Within r2SCAN meta-GGA, a neutral vacant platinum site in CaPtZnAl2 [No. 107] (25-atom simulation cell, with respect to the elemental phases) is found to have an energy of formation of 3.0 eV. Within rev-vdW-DF2, Li2PdI6 [No. 162] is found to have an elastic stiffness coefficient c33 of 20.24 GPa, an elastic stiffness coefficient c44 of 0.73 GPa and a Poisson's ratio (Voigt–Reuss–Hill average) of 0.350. Within r2SCAN meta-GGA, Ru2Sn3Pb [No. 42] is found to have a vt (polycrystal) of 2.416 km s⁻¹ and a θD from the mean sound velocity of 294.8 K. Zr substituting for In in phi-AgIn2 [I4/mcm] (1 in 16) was studied in HSE06 hybrid DFT, where its density of states within about 0.4 eV of the Fermi energy equals 0.374 states/eV per atom. Within DFT (PBEsol), a substitutional aluminum impurity at the silicon site in Fe5Ga2Si [No. 139] (1/4 substitution) is found to have a lattice constant a of 3.947 Å, a length of lattice vector c of 11.27 Å, a mean distance between the dopant and its 8 nearest neighbours of 2.425 Å and a volume change per atom of 0.583 %. Within r²SCAN+SOC, the CuSn2 (001) surface [No. 62] (slab thickness = 5.9 Å) is found to have a density of states within about 0.2 eV of the Fermi energy of 0.440 states/eV per atom. Within r²SCAN+D3(BJ), the Ru2RhAl3 (110) surface [No. 123] (slab thickness = 4.2 Å) is found to have a theoretical bandgap of 0.0 eV. Within MS1, a neutral O vacancy in Pd6BiO8 [Fm-3m] (30-atom cell) is found to have a density of states within about 0.4 eV of the Fermi energy of 0.268 states/eV per atom. the TaNiAl2 (110) surface [No. 123] (slab thickness = 4.0 Å) was studied in SevenNet-l3i5 (machine-learned potential), where its specific surface energy equals 1.7 J/m^2. Pu2Rh2In [No. 127] was studied in HSE06 hybrid DFT, where its magnetization M equals 2.0 Bohr magnetons per atom. Within r²SCAN+SOC, Zr2TiIr2In3 [Amm2] is found to have a theoretical bandgap of 0.0 eV. Sc2CuAg3 [No. 99] was studied in r2SCAN meta-GGA, where its lattice constant a equals 3.469 Å, its length of lattice vector c equals 8.802 Å, its ρ_calc equals 7.479 g cm⁻³, its average nearest-neighbour interatomic distance equals 2.825 Å and its mean separation ⟨d⟩ between copper and its 10 closest neighbors equals 2.827 Å. Within r2SCAN meta-GGA, a film, in (110) orientation, of Cr3Pd2 (≈8 Å thick, Cr → Ta substitution at the outermost Cr sites) (remark: doubtful) is found to have an electron work function of 4.4 eV. ordered Hf0.25Ti0.75Zr2N [No. 12] was studied in optB88-vdW, where its density of states within about 0.4 eV of the Fermi energy equals 0.746 states/eV per atom. Within DFT-LDA, a (10-11) film of MgB2 (about 11 Å thick, with Al for the outermost Mg) is found to have a density of states within about 0.2 eV of the Fermi energy of 0.248 states/eV per atom. Hf5Ga2C3 [P-1] was studied in SOGGA, where its density of states within about 0.4 eV of the Fermi energy equals 0.273 states/eV per atom. the Y6Al2C (111) surface [No. 225] (slab thickness = 5.5 Å) was studied in HSE06 hybrid DFT (remark: doubtful: it includes the strain energy of another functional's geometry), where its specific surface energy equals 1.1 J/m^2. SrCa2Cu9 [C2/m] was studied in MS1, where its density of states within about 0.4 eV of the Fermi energy equals 0.415 states/eV per atom. Within HSE12, a neutral native aluminum interstitial in In2Ga3Al2Sb7 [No. 44] (28-atom supercell) is found to have a theoretical gap between the highest occupied and lowest unoccupied levels of 0.000 eV. Ru5AuGa6 [No. 71] was studied in DFT (PBEsol) (remark: without LO-TO splitting), where its highest Γ-point phonon frequency equals 252 cm-1. Within DFT (PBEsol), the ReGa3 (100) surface [No. 136] (slab thickness = 16.2 Å) is found to have a density of states within about 0.2 eV of the Fermi energy of 0.490 states/eV per atom. The (110) surface of BaVS3 [Cmc21] (5.7 Å film) was studied in HISS (remark: doubtful), where its E_vac − E_VBM equals 4.7 eV. Within r2SCAN meta-GGA, GaAl3InBP6 [No. 8] is found to have an average electron effective mass of 0.36 m_0. Pt substituting for Ru (5-fold site) in LaRu2Sb2 [Cmme] (1 in 12) was studied in DFT-LDA, where its density of states within about 0.4 eV of the Fermi energy equals 0.616 states/eV per atom.